Simulation summary

[HSE06] InGaZnO4 [P2/m], vacancy of Ga next to a vacancy of O, Ga and Zn ordered in rows, charge 0, spin 1/2, on the O site with 2 Ga and 2 Zn at a mean 1.99 Å, about C1 symmetry, nucleus: O with 1 Ga at 1.88 Å and 1 Zn at 1.99 Å, with the most spin: net p spin on the atom (in its PAW sphere) = 0.667 electrons
[RPBE on rev-vdW-DF2 geometries] one Cs atom on free-standing monolayer 1H-TaS2 with two S vacancies, one in each face and as close as they can be (remark: not checked against measurements): barrier to pass through the sheet from where it lands = 5.64 eV